Formula & Symmetry & Functional & Result \\
\hline
orthorhombic Zr$_{3}$Co$_{4}$Sn$_{3}$ & Imm2 & r²SCAN & maximum atomic magnetic moment μ$_{max}$ 1.46 μ_B; saturation magnetization 0.00 T; unsigned degree of spin polarisation at E$_{F}$ 0.0 % \\
monoclinic TiV$_{2}$TcO$_{8}$ & C2/m & r2SCAN+U & computed direct gap E$_{g}$^dir 0.38 eV \\